Calculated properties

Compound, Case, Method, Remark, Mixing energy relative to isostructural GaSe and GaTe sheets [meV atom⁻¹]
Ga3TeSe2, atomically thin sheet, DFT-PBE, doubtful: the cell and its end members may not have kept one structure, 5.425